DFT results

formula; symmetry; system; theory; remark; calculated band gap [eV]; measured
ZnRh4O8; F-43m; spin-paired calculation; HSE06; -; 0.1; -
BaTiN2; P4/nmm; -; r2SCAN; -; 1.0; -
Mg3Ga4O9; C2/m; -; HSE06; -; 4.0; -
monoclinic InGaO3; C2/m; -; an optimally tuned hybrid with spin-orbit coupling; -; 4.2; band gap = 3.3 eV (β-Ga2O3 type, approximate)
Cd3TeSeS; P63mc; -; HSE06; -; 0.9; -
Na2YIO6; P21/c; -; HSE06; -; 4.8; -
HoWO4Cl; C2/m; -; GW (G₀W₀@r2SCAN); 4f levels left out; 6.1; -
TlBi11In20O48; C2; -; r2SCANh; -; 2.9; -
CaLu2ZrSeS5; Cm; -; DD-r2SCANH with spin-orbit coupling; -; 2.6; -
LiNiCuSn; F-43m; -; HSE06; -; 0.0; -
Hg2ZnSe3; Cc; -; HSE06; -; 0.6; -
Ba3Zr3O8; P4/mmm; -; r2SCAN; -; 0.0; -
Sr3LaAsSe3; I-43m; -; r2SCAN+rVV10; -; 1.5; -
VW6MnZn8Al16; P2/m; -; r2SCAN+rVV10; -; 0.0; -
AuZn16Ge8Si8As31; P1; -; HSE06; -; 0.9; -
AlGeSe4; I-42m; -; r2SCAN+rVV10; -; 0.0; -
Ta3InB3; Imma; -; r2SCAN; -; 0.0; -
CrICl; Pmmn; -; HSE06; -; 3.2; -
LaLuSe3; Cmcm; -; r2SCAN+rVV10; -; 0.8; -
KAlTe2; C2/c; -; r2SCAN+rVV10; -; 2.5; -
Rb8Sr8BiV7O32; P1; -; HSE06; -; 3.9; -
Cd2ZnBeS4; Pc; -; HSE06; -; 3.1; -
Hf5C3Te; P-62m; -; r2SCAN; -; 0.0; -
Tl4HfS4; P21/c; -; HSE06; -; 2.9; -
Ag3SiTe3; P-3; -; HSE06; -; 1.1; -
Cs4PdTe2Br2; Cmmm; -; DD-r2SCANH with spin-orbit coupling; -; 1.6; -
Ag16In16PSe15S15At; P1; -; HSEsol; -; 0.9; -
Mg5Cr7O16; C2221; -; HSE06; -; 0.8; -
BaSrCdMoO6; P21; -; HSE06; -; 3.8; -
MgAl2Te4; I-4; -; HSE06; -; 2.9; -
LiAgCdAl2S5; C222; -; HSE06; -; 3.3; -
discandium trisulfide; P-1; -; HSE06; -; 2.2; Sc2S3 (Fddd): band gap = 2.8 eV